First-principles data

When Cs2Ag2HfS4 (space group C222, no. 21) is calculated with r2SCAN+rVV10, the u_rms(Hf) along a at 298 K is 0.093 angstrom, the u_rms(Hf) along b at 298 K is 0.106 angstrom, the rms displacement of Hf along c at 298 K is 0.092 angstrom, the u_rms(S) along a at 298 K is 0.119 angstrom, the u_rms(S) along b at 298 K is 0.130 angstrom and the rms displacement of S along c at 298 K is 0.120 angstrom.

We ran DFT (r2SCAN) on TiPt8 (space group I4/mmm, no. 139) and found that its rms displacement of Ti along c at 298 K is 0.068 angstrom, its Ti RMS displacement ⊥ c at 298 K is 0.071 angstrom, its rms displacement of Pt along c at 298 K is 0.064 angstrom and its Pt RMS displacement ⊥ c at 298 K is 0.064 angstrom.

When Ca2(O2)F2 (space group C2/m) is calculated with DFT (r2SCAN), the u_rms(Ca) along a at 298 K is 0.078 angstrom, the u_rms(Ca) along b at 298 K is 0.080 angstrom, the rms displacement of Ca along c at 298 K is 0.079 angstrom, the u_rms(O) along a at 298 K is 0.087 angstrom, the u_rms(O) along b at 298 K is 0.095 angstrom and the rms displacement of O along c at 298 K is 0.089 angstrom.

When CuAl5Se8 (space group C2, no. 5) is calculated with DFT (r2SCAN), the u_rms(Cu) along a at 298 K is 0.134 angstrom, the u_rms(Cu) along b at 298 K is 0.132 angstrom, the rms displacement of Cu along c at 298 K is 0.132 angstrom, the u_rms(Al) along a at 298 K is 0.101 angstrom, the u_rms(Al) along b at 298 K is 0.099 angstrom and the rms displacement of Al along c at 298 K is 0.100 angstrom.

When Pb2VO2F5 (space group P-1, no. 2) is calculated with DFT (r2SCAN), the u_rms(O) along a at 298 K is 0.135 angstrom, the u_rms(O) along b at 298 K is 0.142 angstrom, the rms displacement of O along c at 298 K is 0.143 angstrom, the u_rms(F) along a at 298 K is 0.144 angstrom, the u_rms(F) along b at 298 K is 0.129 angstrom and the rms displacement of F along c at 298 K is 0.128 angstrom.

We ran DFT (r2SCAN) on Ba2Mn3As2O2 (space group I4/mmm, no. 139) and found that its rms displacement of Ba along c at 298 K is 0.087 angstrom, its Ba RMS displacement ⊥ c at 298 K is 0.087 angstrom, its rms displacement of Mn along c at 298 K is 0.112 angstrom, its Mn RMS displacement ⊥ c at 298 K is 0.083 angstrom, its rms displacement of As along c at 298 K is 0.095 angstrom and its As RMS displacement ⊥ c at 298 K is 0.084 angstrom.

We ran DFT (r2SCAN) on InB5O8(OH)2 (space group C2, no. 5) and found that its u_rms(B) along a at 298 K is 0.063 angstrom, its u_rms(B) along b at 298 K is 0.059 angstrom, its rms displacement of B along c at 298 K is 0.062 angstrom, its u_rms(O) along a at 298 K is 0.072 angstrom, its u_rms(O) along b at 298 K is 0.063 angstrom and its rms displacement of O along c at 298 K is 0.067 angstrom.

We ran r2SCAN+rVV10 on YMnInSe3 (space group P21/m, no. 11) and found that its u_rms(Y) along a at 298 K is 0.122 angstrom, its u_rms(Y) along b at 298 K is 0.091 angstrom, its rms displacement of Y along c at 298 K is 0.126 angstrom, its u_rms(Mn) along a at 298 K is 0.177 angstrom, its u_rms(Mn) along b at 298 K is 0.108 angstrom and its rms displacement of Mn along c at 298 K is 0.144 angstrom.